According to PBEsol, NiCdSn8 (C222) has a lattice constant a of 6.545 Å, a lattice constant b of 11.37 Å, a lattice constant c of 6.558 Å, a density of 7.627 g/cm³ and a mean distance to the nearest neighbour of 2.719 Å.
According to PBEsol, cubic HfMoO6Pb (F-43m) has a volume of 13.9 Å³/atom.
At the PBE+U level, tetragonal EuGe3Ni2 (I4/mmm) shows a lattice constant a of 4.186 Å and a lattice constant c of 24.29 Å.
According to PET-OMAD-S+D3(BJ) (machine-learned potential), orthorhombic P2Te3 (Pnma) (under biaxial strain of -1% in the (100) plane) has a volume of 23.4 Å³/atom.
According to r2SCAN, monoclinic PdPtSe2Te2 (P2/m) has a theoretical band gap of 0.00 eV.
According to r2SCAN, monoclinic HfO8V2W (P2) has a net magnetic moment of 0.33 μB/atom.
At the LDA level, δ′-niobium nitride shows a density of states within about 0.2 eV of the Fermi level of 0.299 states/eV per atom and an energy relative to the I41md structure of 122.7 meV/atom.
According to PBE+D3, trigonal GaIn3SSe3 (P3m1) (under biaxial strain of -1.5% in the (0001) plane) has a mean electron effective mass of 0.11 m_e.
At the PBE+D3(BJ) level, wurtzite zinc telluride (P63mc) shows a shear modulus (Hill average) of 22.29 GPa, a Young's modulus (Hill average) of 58.20 GPa, an elastic constant C11 of 82.31 GPa, an elastic constant C12 of 37.89 GPa and an elastic constant C13 of 28.37 GPa. Experiment gives ZnTe (F-43m) a shear modulus of 23.5 GPa and a Young's modulus of 60 GPa (polycrystal, 298 K).
At the PBEsol level, hexagonal Ag3GeLa3Si2 (P-6) (under biaxial strain of -1% in the (0001) plane) (remark: doubtful) shows a density of states within about 0.2 eV of the Fermi level of 0.205 states/eV per atom.
According to PBEsol, L12 CuNi3 (under 6 GPa) (remark: without LO-TO splitting) has a highest zone-center phonon frequency of 312 cm-1.
At the PBE+U level, monoclinic O9P2Sr2V (Cc) shows a theoretical gap between filled and empty bands at the mesh's k-points, which can be wider than the band gap (0 if under 0.1 eV) of 1.55 eV.